DFT results

DD-RSH-CAM predicts that a palladium interstitial (Pd_i) in rhombohedral TiBaO3 has a shortest Pd–O separation, defect charge +4 of 1.94 Å, a shortest Pd–O separation, defect charge +2 of 1.98 Å, a shortest Pd–O separation, defect charge +1 of 2.14 Å and a shortest Pd–O separation, defect charge 0 of 1.98 Å.

DFT (r2SCAN) gives palladium replacing aluminum (Pd_Al) in Al2MgO4 spinel in No. 227 a shortest Pd–O separation, defect charge +1 of 2.00 Å, a displacement of Pd from the lattice site in charge state +1 of 0.01 Å, a shortest Pd–O separation, defect charge 0 of 2.03 Å, a displacement of Pd from the lattice site in charge state 0 of 0.00 Å, a shortest Pd–O separation, defect charge -2 of 2.21 Å and a displacement of Pd from the lattice site in charge state -2 of 0.00 Å.